Calculated properties

When Ti3HfO8 (P2/m) is calculated with DFT-LDA (remark: doubtful), the average electron effective mass is 0.84 m_0. We ran DFT (PBE) on a freestanding sheet of SnZrTe4 and found that its vacuum work function is 5.27 eV. We ran PET-OMat-S (machine-learned potential) on MoW5TiTa (R3m) and found that its G_Hill is 83.97 GPa, its polycrystalline Young's modulus (Hill) is 226.5 GPa, its elastic stiffness coefficient c11 is 357.0 GPa, its elastic stiffness coefficient c12 is 191.3 GPa, its elastic stiffness coefficient c13 is 198.6 GPa and its elastic stiffness coefficient c33 is 351.6 GPa. We ran DFT-LDA on rutile ZnF2 (P42/mnm) (+1.6% biaxial strain in the (001) plane) (remark: doubtful) and found that its hole conductivity effective mass (directional harmonic mean) is 1.642 m_0. When BaSrHfTiO6 (F-43m) (-2.25% biaxial strain in the (001) plane) is calculated with MACE-MPA-0 (machine-learned potential), the cell volume per atom is 13.2 Å³ per atom. When Fe2CdSr3O6 (C2/m) (+1.6% biaxial strain parallel to (100)) is calculated with DFT (PBE), the length of lattice vector a is 8.904 angstrom, the unit cell dimension b is 5.884 angstrom, the c lattice constant is 6.870 angstrom, the crystallographic density Dx is 5.444 g/cm³, the mean NN distance is 2.144 angstrom and the distance from strontium to the closest atom in its first coordination shell is 2.658 angstrom. When SnZrMg2S6 (R3) is calculated with DFT (PBE), the E_f is -1.10 eV/atom. We ran MS2 on MoHfO4 (Pc) (remark: doubtful: it includes the strain energy of another functional's geometry) and found that its E_f is -2.56 eV/atom. When Ca2KCsP2 (Pmmm) is calculated with PET-MAD-S 1.6 (machine-learned potential), the E_f is -0.69 eV/atom. When SnSi7Ge8 (P-4m2) (sheared by +3% between the [001] and [100] axes) is calculated with B3LYP, the calculated bandgap is 1.34 eV. We ran DFT (PBE) on ZnGa2Te4 (zinc gallium telluride) (Fmm2) and found that its cell volume per atom is 31.3 Å³ per atom. When AuAsP2S7 (C2) is calculated with SevenNet-l3i5+D3(BJ) (machine-learned potential), the compression modulus is 25 GPa. We ran DFT-LDA on GeSi3 (P-4m2) and found that its calculated minimum direct band gap is 0.597 eV. We ran DFT (PBEsol) on CaHF (calcium hydride fluoride) (F-43m) (remark: doubtful) and found that its average electron effective mass is 2.00 m_0. When MoWN2 (Pmm2) (+1% biaxial strain parallel to (001)) is calculated with DFT (PBE), the minimum optical phonon frequency ω_min at the Γ point (imaginary modes negative) is 80.39 cm^-1. When AlIn3Cu4O8 (P2/m) is calculated with DFT (PBEsol), the cell volume per atom is 12.7 Å³ per atom.